Simulation summary

We ran SOGGA on InGeS3 [No. 12] and found that its mean electron effective mass is 0.30 electron masses.

We ran BEEF-vdW on Al6NP4As [P3m1] and found that its mean electron effective mass is 0.23 electron masses.

We ran LDA on SnGe4Te5 [No. 8] (uniaxial strain ∥ [100]: -2%) (remark: doubtful) and found that its mean electron effective mass is 0.14 electron masses.

We ran PBEsol+D3(BJ) on AgCN [No. 183] (remark: doubtful: it relaxed to a cell whose proportions differ from the given one's by over 8%) and found that its mean electron effective mass is 0.27 electron masses.

When Sn3P4 [No. 215] is calculated with r2SCAN, the mean electron effective mass is 0.33 electron masses.

When C8H12O4 [No. 2] (at p = 4 GPa) is calculated with rVV10 (remark: doubtful), the mean electron effective mass is 3.40 electron masses.

When Pb5GeO8 [P-1] is calculated with rev-vdW-DF2 (remark: doubtful), the mean electron effective mass is 1.48 electron masses.

When Cd3Mg3S2Te4 [No. 156] is calculated with LDA, the mean electron effective mass is 0.16 electron masses.